Calculated properties

Ni2Al3 in P-3m1, Zr migration by the vacancy mechanism, on Al's site, paired with a vacancy of Al
functional: optB86b-vdW on r2SCAN geometries
remark: not checked against measurements; an upper bound; activation energies built on it missed their lab check
migration energy in the (001) plane: 1.36 eV
E_m (3D), upper bound: 1.67 eV
highest saddle-point energy for solute jumps, relative to the most stable solute–vacancy pair: 0.48 eV

Fd-3m diamond containing 1.4×10²¹ cm⁻³ of substitutional Ga (0.781% of all C sites), periodic arrangement of neutral dopant atoms, cell size and shape as in the undoped r2SCAN bulk
functional: DFT-r2SCAN
remark: not checked against measurements
calculated band gap change due to dopant-induced lattice strain alone: -0.035 eV

RuO4 on hydroxylated β-Ga2O3(010) (5.8 terminal and 5.8 bridging OH per nm²), molecularly adsorbed at 0.73 per nm²
functional: RPBE-D3//r2SCAN+rVV10
remark: not checked against measurements
adsorption energy E_ads (negative = exothermic): -0.51 eV

HCOOH(ads) → CHOH(ads) + O(ads) on acetylacetonate-covered Mo(110) (2.3 ligands/nm²), 1.75 nm² cell, acac: acetylacetonate
functional: harmonic transition-state theory on optB88-vdW//rev-vdW-DF2
remark: the same calculation in rev-vdW-DF2 missed its lab check on clean surfaces' barriers; the layer has a lower arrangement that the search missed
decadic logarithm of the forward rate coefficient in s⁻¹ at 200 °C: 12.4
decadic logarithm of the forward rate coefficient in s⁻¹ at 300 °C: 12.5
decadic logarithm of the forward rate coefficient in s⁻¹ at 400 °C: 12.6
log10 k_b (s⁻¹ per site, unit coverages) at 300 °C: -0.1

Cl_ads on the S surface of free-standing monolayer 2H-WSSe (Janus)
functional: rev-vdW-DF2
remark: such values missed their lab check
(+/0) donor level above the valence band: 0.09 eV
(+/0) donor level below the conduction band: 1.65 eV
vacuum-aligned ε(+1/0): -5.55 eV
(0/-) acceptor level above the valence band: 1.01 eV
(0/-) acceptor level below the conduction band: 0.74 eV
vacuum-aligned ε(0/-1): -4.63 eV

process H2O + Ge(GeH3)3(OGeH3) → GeH4 + Ge(OH)(GeH3)2(OGeH3) in the aqueous phase, 1 M undissociated species in pure water, implicit solvent only
functional: LC-ωPBE-D3(BJ)/SMD//B3LYP-D4
remark: checked against only a few measurements
Gibbs free energy of reaction at 25 °C: -6.8 kJ/mol

amorphous ternary oxide containing gallium and zinc in a mole ratio of 2 to 1, Zn atom (neighbours O at 1.89, 1.91, 1.92 and 2.05 Å; nearest metal Ga at 2.78 Å), sample 5, generated by quenching, no defect introduced
functional: r2SCAN ΔSCF
remark: not checked against measurements; a learned potential made the glass
ΔE_B(Zn 2p) with respect to the pristine-film Zn average: -0.22 eV

adsorbate-free Al(111), Co atom (bonded to 4 C, and to 3 Al of the surface) of intact adsorbed CoCp(CO)2, θ = 0.91 nm⁻²
functional: r2SCAN+rVV10
remark: partly dissociated, with a bond stretched by over 18%
length of the shortest cobalt–carbon bond: 1.74 Å
longest Co-C bond distance: 2.33 Å
min. Co-Al bond length (to surface): 2.42 Å
d_max(Co–Al_surf): 2.46 Å
height relative to the topmost heavy atom of the surface before adsorption: 2.0 Å

α-cristobalite SiO2(101) with 4.9 Cl per nm², etch step (*O)3SiCl + HF(g) → (*O)2SiClF + *OH (HF breaking the Si-O back bond), 1.63 nm² cell
functional: transition-state theory on HSE06-D3(BJ)//r2SCAN+rVV10 with a CCSD(T) cluster correction
remark: r2SCAN+rVV10 missed its lab check on barriers
log10 of the reaction rate per free site in s⁻¹ from the gas phase at 1 Torr and 25 °C: -18.3
log10 of the reaction rate per free site in s⁻¹ from the gas phase at 1 Torr and 250 °C: -9.5
log10 of the reaction rate per free site in s⁻¹ from the gas phase at 1 Torr and 600 °C: -4.7
log₁₀ of the surface reaction rate constant k (s⁻¹) from the adsorbed state at 25 °C: -11.3

hydroxyl-terminated α-Al2O3(0001) (15.3 μ-OH/nm²), band of the Si-O stretch of O bonded to two Al and Si (one mode per cell) at the reacting site after the step O-H* + SiPh(OMe)3 → O-SiPh(OMe)2* + MeOH, simulation cell of 1.4 nm²
functional: r2SCAN+rVV10
remark: such values missed their lab check in r2SCAN+rVV10; the product may have lower forms
harmonic frequency: 974 cm⁻¹
ω_harm (D in place of H): 970 cm⁻¹

NiSi in Pnma, Nb migration by the interstitial mechanism, axes b < a < c
functional: PBEsol on r2SCAN geometries
remark: not checked against measurements
true interstitial energy above the ground-state configuration on a host lattice site: 1.39 eV

substitutional C on an O site near the amorphous Al2O3/amorphous InGa3Zn2O8 interface, 1.8 Å into the a-InGa3Zn2O8 from interface 1
functional: TASK
remark: one site in one model; one charge is only metastable; the glass itself may hold the carrier; includes a wider rearrangement of the stack; an unsure charge correction; its depth differs with its charge; the same calculation in HSE06 missed its lab check
(+6/+4) charge transition level above the VBM of amorphous InGa3Zn2O8: 3.05 eV

amorphous In-Ga-Zn-O (In:Ga:Zn = 1:1:2), O atom (bonded to 1 In, 1 Ga and 2 Zn; 2.50 Å from the defect) at an O vacancy holding two H (charge 0; as two H on metals; the missing O was bonded to 1 In, 1 Ga and 2 Zn; nearest metals In at 2.1 Å, Zn at 2.1 Å, Zn at 2.1 Å, Ga at 2.5 Å and Zn at 3.4 Å)
functional: DFT-r2SCAN
remark: not checked against measurements; a learned potential made the glass; with the core hole its sign may differ
initial-state O 1s core-level binding energy shift relative to the O average in the defect-free film: 0.87 eV
O 1s BE shift (initial state only, same atom, defective minus pristine): 0.14 eV

added Sb atom in a-SiBCN (8% H), charge state -1, E_F at midgap, averaged over the lowest-energy site of each cell
functional: DD-PBE0 on r2SCAN geometries
remark: not checked against measurements; the glass is a bond-switching model; the guest binds to a flaw of the glass in some cells; the glass settled further in some cells; charge or spin leaves the guest in some cells; an electronic state is unsure
solution energy (atomic Sb reference): -0.71 eV

gaseous Al(OH)3, name: trihydroxoaluminium
functional: G0W0@ωB97X-D3(BJ)//ωB97X-D3(BJ)
remark: not checked against measurements
ionisation energy of occupied level 2, counted from the highest, degenerate levels grouped: 13.0 eV
ionisation energy of occupied level 3, counted from the highest, degenerate levels grouped: 13.0 eV
ionisation energy of occupied level 4, counted from the highest, degenerate levels grouped: 17.2 eV
ionisation energy of occupied level 5, counted from the highest, degenerate levels grouped: 18.1 eV
ionisation energy of occupied level 6, counted from the highest, degenerate levels grouped: 30.9 eV

zircon-type ZrSiO4, vanadium-for-Zr substitution
functional: DD-RSH-CAM
nearest-neighbour V–O distance, charge state +1: 1.96 Å
V off-site displacement, q = +1: 0.00 Å
nearest-neighbour V–O distance, charge state 0: 2.07 Å
V off-site displacement, q = 0: 0.00 Å
nearest-neighbour V–O distance, charge state -1: 2.02 Å
V off-site displacement, q = -1: 0.20 Å